Computed values

Compound  Symmetry  System  Functional  Remark  Result
amorphous In-Ga-Zn oxide (In:Ga:Zn = 4:1:1)  -  O atom (bonded to 2 In and 1 Ga; 3.78 Å from the defect) at an O vacancy with one H 2.9 Å away (charge -1; as H on metal; the missing O was bonded to 3 In and 1 Zn; the metals nearest to the vacant site are In at 1.9 Å, In at 2.1 Å, Zn at 2.2 Å, In at 2.2 Å and In at 3.6 Å)  DFT (r2SCAN)  not checked against measurements; a learned potential made the glass; it may ionize in a larger cell; metals trap two of the electrons, and in HSE06 such forms are almost never as stable as charge +1; without the cell's charged background, about 0.2 eV higher per unit of positive charge; with the core hole its sign may differ  initial-state ΔBE(O 1s) vs. the O mean in the defect-free film 0.11 eV; initial-state chemical shift of the O 1s XPS binding energy from the same atom's defect-free value 0.08 eV
bare Ge(100), with buckled dimers (p(2×2))  -  C atom (bonded to 3 H and C) of intact adsorbed Pt(MeCp)Me3, coverage 0.78 per nm²  PBEsol ΔSCF on r2SCAN+rVV10 geometries  not checked against measurements; partly dissociated, with a bond stretched by over 18%; at best metastable, as a reacted form is lower  core-level C 1s binding-energy shift (relative to C bonded to 3 H and C in gaseous Pt(MeCp)Me3) -1.06 eV
the aqueous cleavage of the In-O bond of In(OH)2(H2O)-OSi(OH)3 (a cluster model of a silicate of In) by H2O2 (keeping its O-O bond)  -  3 further explicit waters, etchant at 1 mol/L, a path on which the metal first binds the new group  LC-ωPBE-D3(BJ)/SMD//B3LYP-D4  this method missed its lab check; a structure keeps a stray imaginary mode; includes the metal's uptake of water; the metal may hold too few waters; forms with a further bridge, which can be much lower, were left out  ΔG(isolated reactants → In–O cleavage TS4) at 25 °C 15.1 kJ/mol
Mg diffusion along the Σ7(321)[-111] STGB in fcc Al  -  -  DFT (r2SCAN)  this method missed its lab check  ΔE_seg (reference: most stable solute site in bulk Al, negative = segregation favored) -0.39 eV
wurtzite-phase ZnO(0001) ALD starting surface with 5.6 bridging hydroxyls (OH) per nm²  -  reaction O-H* + Ta(NMe2)5 → O-Ta(NMe2)4* + HNMe2 (first ligand exchange), periodic surface cell, 1.08 nm²  r2SCAN+rVV10  not checked against measurements; the polar slab has an unscreened field  E_ads of the unreacted molecule (negative = bound) -1.62 eV; E_rxn (separated products vs. separated reactants) -0.37 eV; ΔE_rxn from the separated reactants to the separated products, at the most favourable site found -2.59 eV; ΔE_rxn from the separated reactants to the adsorbed products, prior to desorption -1.43 eV; energy required to desorb the gaseous product 1.06 eV
γ-InSe (R3m) with Cl on 2% of the Se sites (3.4×10²⁰ cm⁻³)  -  bulk layered crystal, periodic array of neutral dopants, site beside 3 In (in its layer's upper half, along z), at the undoped r2SCAN+rVV10 lattice, no spin-orbit coupling  r2SCAN on r2SCAN+rVV10 geometries  the same calculation in HSE06 missed its lab check  calculated dopant-induced band-gap change ΔEg between host-derived band edges -0.021 eV
Na at the coincidence interface of Mo(001) with TiN(001)  -  one solute atom per 0.79 nm², matched at 8:9 surface cells, rotated by 45°, TiN strained by -0.7% and -0.7%  RPBE  the same calculation in r2SCAN missed its lab check; an idealized interface, with no sites tried inside the TiN  change in ideal work of separation per segregant atom, Rice-Wang thermodynamic model, segregant on the TiN fracture surface (negative if embrittling) -0.86 eV
antiparallel bilayer of CdI2-type ZnBr2 on GaSe midway between AbbA BaC and AbbA CbA stacking  -  stacking listed bottom to top, anions in uppercase, layers strained to a common in-plane lattice constant  rev-vdW-DF2  not checked against measurements; sensitive to the choice of valence shells  stacking energy relative to AbbA BaC 11.40 meV per unit cell; vertical distance between the nearest atomic planes of adjacent layers 3.356 Å
a-In-Ga-O (cation ratio In:Ga = 1:5)  -  H atom (of a hydroxyl; nearest O at 0.970 and 2.09 Å; its O has Ga at 1.96 Å (which has 5 O), Ga at 2.20 Å (6 O), In at 2.34 Å (4 O)) at interstitial H (charge -1; as a hydroxyl; nearest metals Ga at 2.3 Å, Ga at 2.7 Å, Ga at 2.7 Å, Ga at 2.7 Å and In at 2.8 Å)  LAK on r2SCAN geometries  such values missed their lab check, which had only other elements; a learned potential made the glass; metals trap two of the electrons, and in HSE06 such forms are almost never as stable as charge +1; includes a lasting rearrangement of the glass  ²H quadrupole coupling constant C_Q 0.282 MHz; quadrupolar asymmetry parameter ηQ 0.08
the reaction NH3* + Br* → NH2* + HBr* on Si-terminated HfSi(210) (axes b < c < a)  -  -  RPBE//rev-vdW-DF2  not checked against measurements  ΔE of reaction with adsorbates at infinite separation 1.91 eV
clean Si(100)-p(2×2) buckled-dimer surface after addition of 8.5 Cl atoms per nm²  -  recoil ejection of SiCl2 from the surface, recoil: 6.226 eV to whole SiCl2, direction: outward normal, Si-Si bonds to surface: 2, depth of group's Si below highest atom: 3.57 Å, cell: 1.18 nm², temperature: 0 K, one trajectory  r2SCAN molecular dynamics  -  peak restoring force on the SiCl2 group 3.58 eV/Å; SiCl2 height relative to its initial position at maximum force 1.18 Å; angle of departure from the surface normal as the recoiling SiCl2 comes clear 34 deg; in-plane translational energy of SiCl2 on leaving the surface 0.08 eV; internal kinetic energy E_kin,int of SiCl2 on clearing the surface 0.06 eV; kinetic energy in the slab upon escape of the SiCl2 species 1.58 eV
atomic hydrogen on the silicon-terminated (112) face of tetragonal MoSi2 precovered with oxygen at 7.3 atoms/nm²  -  cell cross-section 1.24 nm^2  rev-vdW-DF2  this method missed its lab check on clean surfaces; the surface itself rearranges; the layer rearranges into a lower form than its reference; may include a further rebuilding of the surface  formation energy with H2(g) as the reference state 0.10 eV; change in adsorption energy relative to the clean surface (positive = weaker binding) 0.62 eV
LaSi2  I41/amd  interstitial O next to a vacancy of Si  RPBE  not checked against measurements  formation energy above that of the most favorable O site, at the La-rich extreme where the formation energy of a native defect falls to zero 0.00 eV; formation energy above that of the most favorable O site, at the Si-rich extreme where the formation energy of a native defect falls to zero 0.99 eV; E_f − E_f,min for O sites at mid-range chemical potentials 0.43 eV
HZO (HfZrO4)  Pc, no. 7  complex of a W-on-Hf substitution and a N-on-O substitution, polar orthorhombic phase, Hf and Zr in alternate (001) planes, charge -1, spin 1, on the O site with 2 Hf and 2 Zr at a mean 2.19 Å, about C1 symmetry, nucleus: Hf with 6 O at 2.06 to 2.24 Å and 1 N at 2.19 Å, 3.42 Å from the atom with the most spin  hybrid DFT (HSE06)  hardly checked against measurements for such a metal; the isotropic part lacks core polarization  ¹⁷⁷Hf isotropic hyperfine parameter a_iso 13.7 MHz; ¹⁷⁷Hf anisotropic hyperfine parameter b (A∥ = a + 2b) 0.53 MHz
InGaZnO4 quenched into the amorphous state at 3 K ps⁻¹  -  O atom (of those within 4 Å) whose 1s level changes most at an O vacancy (charge 0)  LAK with a full core hole on r2SCAN geometries  such values missed their lab check; a learned potential made the glass; some sites may ionize in a larger cell; some sites include a lasting rearrangement of the glass  O K-edge onset for O bonded to 1 In + 1 Ga + 1 Zn (σ = 0.25 Mb, 1 eV broadening, calibrated to expt. ZnO peak, avg. of 6 sites) 531.60 eV; centre of gravity of the oxygen K-edge absorption spectrum over 528–548 eV, with 1 eV broadening and calibration to the measured peak of ZnO, averaged across 31 sites 538.52 eV; O K-edge absorption centroid (528–548 eV, 1 eV broadening, calibrated to the measured ZnO peak, minimum over 31 sites) 537.94 eV; O K-edge XANES centroid energy (max. of 31 sites, range 528–548 eV, broadening 1 eV, calibrated to the expt. ZnO peak) 539.07 eV; 1σ spread of the O K-edge absorption centroid over 31 sites 0.28 eV
amorphous In-Ga oxide (In:Ga = 1:1)  -  In atom (bonded to 5 O at 2.04 to 2.24 Å), defect-free, quenched sample 6  r2SCAN with semicore states  such values missed their lab check, which had only other elements; a learned potential made the glass  ¹¹⁵In nuclear quadrupole coupling constant (C_Q) 338 MHz